Formula  Symmetry  System  Method  Result
Si3Ge2Sn  Imm2  -2.4% uniaxial strain along [100]  GGA-PBEsol  energy difference ΔE with respect to the unstrained lattice 5.538 meV atom⁻¹; tension-positive uniaxial stress -3.180 GPa
PbSi5Ge6  P3m1, trigonal  +2% uniaxial strain along [0001]  SevenNet-l3i5 (machine-learned potential)  energy difference ΔE with respect to the unstrained lattice 2.080 meV atom⁻¹; tension-positive uniaxial stress 1.414 GPa
wurtzite CdSe  P6_3mc, hexagonal  +2% uniaxial strain along [0001], other dimensions held  rev-vdW-DF2  energy difference ΔE with respect to the unstrained lattice 2.675 meV atom⁻¹; tension-positive uniaxial stress 1.463 GPa
chalcopyrite CuInS2  I-42d  -1% biaxial strain in the (100) plane  GGA-PBE  energy difference ΔE with respect to the unstrained lattice 1.042 meV atom⁻¹; average in-plane stress (σ_xx + σ_yy)/2 (tensile > 0) -0.717 GPa
cubic BaZrO3  -  +1.6% uniaxial strain along [111]  PET-OMAD-S (machine-learned potential)  energy difference ΔE with respect to the unstrained lattice 2.366 meV atom⁻¹; tension-positive uniaxial stress 3.227 GPa
GaAl7N8  Pmm2, orthorhombic  +1.5% uniaxial strain along [001]  GGA-PBEsol  energy difference ΔE with respect to the unstrained lattice 1.301 meV atom⁻¹; tension-positive uniaxial stress 2.733 GPa
Cs2SnI6 double perovskite  -  +2% uniaxial strain along [111]  PET-OMat-S (machine-learned potential)  energy difference ΔE with respect to the unstrained lattice 0.472 meV atom⁻¹; tension-positive uniaxial stress 0.180 GPa
orthorhombic PtSi  Pnma  +1% uniaxial strain along [100]  PET-OMAD-S (machine-learned potential)  energy difference ΔE with respect to the unstrained lattice 0.581 meV atom⁻¹; tension-positive uniaxial stress 1.284 GPa
Co2AgAu  P-6m2  +1.5% uniaxial strain along [1-100]  MACE-MPA-0 (machine-learned potential)  energy difference ΔE with respect to the unstrained lattice 1.373 meV atom⁻¹; tension-positive uniaxial stress 1.972 GPa
Ga6P2As3Sb  Cm  +2.25% shear strain between [100] and [010]  SevenNet-l3i5 (machine-learned potential)  energy difference ΔE with respect to the unstrained lattice 0.972 meV atom⁻¹; shear component of the stress tensor 0.591 GPa
MoWS4  P-6m2, hexagonal  +2% biaxial strain in the (0001) plane  DFT-LDA  energy difference ΔE with respect to the unstrained lattice 12.10 meV atom⁻¹; average in-plane stress (σ_xx + σ_yy)/2 (tensile > 0) 5.765 GPa
Hf3Nb2O10  I4/mmm  +2.4% biaxial strain in the (001) plane, other dimensions held  PET-MAD-S 1.6 (machine-learned potential)  energy difference ΔE with respect to the unstrained lattice 24.91 meV atom⁻¹; average in-plane stress (σ_xx + σ_yy)/2 (tensile > 0) 15.18 GPa
cubic SrTiO3  Pm-3m  -3% biaxial strain in the (111) plane  PET-MAD-S 1.6 (machine-learned potential)  energy difference ΔE with respect to the unstrained lattice 25.90 meV atom⁻¹; average in-plane stress (σ_xx + σ_yy)/2 (tensile > 0) -12.05 GPa
AgCu5Sb2  Amm2, orthorhombic  +2% biaxial strain in the (001) plane  PET-OMat-S (machine-learned potential)  energy difference ΔE with respect to the unstrained lattice 0.846 meV atom⁻¹; average in-plane stress (σ_xx + σ_yy)/2 (tensile > 0) -0.605 GPa
La4Y2O9  C2/m, monoclinic  -1.5% biaxial strain in the (100) plane  MACE-MPA-0+D3(BJ) (machine-learned potential)  energy difference ΔE with respect to the unstrained lattice 3.402 meV atom⁻¹; average in-plane stress (σ_xx + σ_yy)/2 (tensile > 0) -2.513 GPa
Al2PAs  R3m  -1% biaxial strain in the (0001) plane  GGA-PBEsol  energy difference ΔE with respect to the unstrained lattice 2.433 meV atom⁻¹; average in-plane stress (σ_xx + σ_yy)/2 (tensile > 0) -1.774 GPa